Calculated properties

clean Mo(110), reaction AlEt3 → C6H14Al* + H* (by C-H scission; AlEt3 = triethylaluminium) at a full inhibitor layer of butanethiol (bound by BuSH → C4H9S* + ½ H2; 5.9 per nm²), less one molecule per cell,, 1.54 nm² supercell, gas pressure 10 Pa; transition-state theory on r2SCAN+rVV10 (remark: not checked against measurements; an unconfirmed saddle; the inhibitors move aside, over an unknown barrier; the top may be a constrained point on the way into the layer; with estimated vibrations); Arrhenius activation energy of the reaction from the adsorbed state (250 °C) 1.46 eV; log10 of the prefactor of the reaction from the adsorbed state in s⁻¹ (250 °C) 10.7; log10 of the rate constant of the reaction from the adsorbed state in s⁻¹ (250 °C) -3.4; log10 of the reverse rate constant in s⁻¹ (250 °C) 7.8; log10 of the reaction probability per collision (250 °C) -16.9
a-HfO2 (6.7 OH/nm²), reaction O-H* + Hf(MeCp)2Me(OMe) → O-Hf(MeCp)2(OMe)* + CH4 (Hf(MeCp)2Me(OMe) = methoxo(methyl)bis(methylcyclopentadienyl)hafnium) at a full inhibitor layer of (dimethylamino)trimethylsilane (bound by SiMe3(NMe2) + H* → SiC3H9* + C2H7N; 2.5 per nm²), less one molecule per cell,, 1.19 nm² supercell, gas pressure 10 Pa; transition-state theory on r2SCAN+rVV10 (remark: not checked against measurements; a spectator ligand has slipped on or left its metal; an unconfirmed saddle; one patch of a glass that a learned potential made; with estimated vibrations); Arrhenius activation energy of the reaction from the adsorbed state (250 °C) 1.42 eV; log10 of the prefactor of the reaction from the adsorbed state in s⁻¹ (250 °C) 10.5; log10 of the rate constant of the reaction from the adsorbed state in s⁻¹ (250 °C) -3.2; log10 of the reverse rate constant in s⁻¹ (250 °C) -3.3; log10 of the reaction probability per collision (250 °C) -12.2
methylated amorphous SiO2 with 2.8 × 10¹⁴ Si-CH3/cm² and 1.4 × 10¹⁴ OH/cm² (SiOCH model), reaction phenol → OPh* + H* (by O-H scission, opening one of the surface's Si-O bonds), 1.45 nm² supercell, gas pressure 10 Pa; transition-state theory on rev-vdW-DF2//r2SCAN+rVV10 (remark: this method missed its lab check on sticking probabilities; one patch of a glass that a learned potential made; the slab may have a lower form); Arrhenius activation energy of the reaction from the adsorbed state (250 °C) 1.11 eV; log10 of the rate constant of the reaction from the adsorbed state in s⁻¹ (250 °C) 1.8; log10 of the reverse rate constant in s⁻¹ (250 °C) 3.8; log10 of the forward rate per site in s⁻¹, ignoring the reverse reaction (250 °C) -4.7
bare W(110), reaction SiMe2Cl2 → SiC2H6* + Cl* + Cl* (in which further bonds part too; SiMe2Cl2 = dichlorodimethylsilane), 1.13 nm² cell, gas at 10 Pa; transition-state theory on optB88-vdW//r2SCAN+rVV10 (remark: r2SCAN+rVV10 missed its lab check on sticking probabilities); Arrhenius activation energy of the reaction from the adsorbed state (250 °C) 0.42 eV; log10 of the rate constant of the reaction from the adsorbed state in s⁻¹ (250 °C) 8.1; log10 of the reaction probability per collision (250 °C) -2.2